the gas-phase silylation GaF3 + Si2Cl6 → Ga(SiCl3)F2 + SiCl3F / ωB97X-D3(BJ) / d(Ga–Si) of the new bond in the first product 2.37 Å / MBO(Ga–Si) for the new bond in the first product 0.89 / charge on Ga in the first product from Hirshfeld population analysis 0.57 e / length of the new silicon–fluorine bond in the second reaction product 1.58 Å / MBO of the newly formed Si–F bond in product 2 1.18 / Hirshfeld charge at the Si center of the second product 0.42 e